First-principles data

β-ZrF4(100), ligand transfer F* + TiBr4 → Br* + TiFBr3, which hands Br to a top Zr atom (originally bonded to 6 F), 1.54 nm² cell by r2SCAN+rVV10 (remark: not checked against measurements) -> relative energy of the most stable bound configuration found, referenced to the separated reactants -1.02 eV, reaction energy from the most stable bound state found to the separated products 1.09 eV
fluorinated (-111) surface of monoclinic HfO2 with 18.3 F atoms per nm², ligand transfer F* + AlCl(CH3)2 → Cl* + AlF(CH3)2, which hands Cl to a top Hf atom (originally bonded to 5 F and 3 O; already with 1 Cl in place of as many F), cell area 1.31 nm² by r2SCAN+rVV10 (remark: not checked against measurements; the starting surface has a lower form; the surface is metastable, as it has a lower form) -> relative energy of the most stable bound configuration found, referenced to the separated reactants -1.92 eV
(110) surface of ZnF2 with one extra ZnF2 unit, ligand transfer F* + AlCl(CH3)2 → CH3* + AlFCl(CH3), which hands CH3 to the added Zn atom (originally bonded to 5 F), cell area 1.65 nm² by ωB97M-V//r2SCAN+rVV10 (remark: not checked against measurements) -> relative energy of the most stable bound configuration found, referenced to the separated reactants -3.32 eV
(01-12) InF3, ligand transfer F* + SiCl(CH3)3 → Cl* + SiF(CH3)3, which hands Cl to a top In atom (originally bonded to 6 F), cell area 1.17 nm² by ωB97M-V//r2SCAN+rVV10 (remark: not checked against measurements) -> relative energy of the most stable bound configuration found, referenced to the separated reactants -1.41 eV, reaction energy from the most stable bound state found to the separated products 0.70 eV
(0001) surface of fluorinated α-Al2O3, 10.2 F atoms/nm², ligand transfer F* + Zn(CH3)2 → CH3* + ZnF(CH3), which hands CH3 to a top Al atom (originally bonded to 2 O and 2 F), cell area 1.37 nm² by RPBE//r2SCAN+rVV10 (remark: not checked against measurements; the starting site has a lower form) -> relative energy of the most stable bound configuration found, referenced to the separated reactants -0.30 eV, reaction energy from the most stable bound state found to the separated products 0.84 eV